DFT results

r2SCAN+rVV10 gives the reaction HfCp(NMe2)3 → Hf(C5H5)(NMe2)2* + NMe2* (HfCp(NMe2)3 = (cyclopentadienyl)tris(dimethylamido)hafnium) on wz-CoO(0001) with 5.7 bridging OH nm⁻², as a model of the native oxide on cobalt (lateral cell area: 1.40 nm²) a Hf–O separation at the saddle point for the bond that forms of 2.11 angstrom, a N–Co separation at the saddle point for the bond that forms of 1.93 angstrom, a d_TS(Hf–N) of the bond cleaved in the reaction of 3.25 angstrom and a lower limit on the imaginary-mode wavenumber at the TS of 36 cm^-1.